According to PET-OMat-S (machine-learned potential), GaB$_{3}$P$_{3}$Sb (Cm) has a Debye temperature from elastic wave velocities of 579.2 K.

At the MACE-MPA-0+D3(BJ) (machine-learned potential) level, InGa$_{4}$As$_{2}$Sb$_{3}$ (Imm2) shows a Debye temperature from elastic wave velocities of 234.1 K.